Computed values

With PBEsol, we obtain for Sr2HfZrO6 (P4/m) (remark: doubtful: the cell and its end members may not have kept one structure) an E_mix (ref. SrZrO₃ and SrHfO₃, both Pmc21) of 0.601 meV atom⁻¹.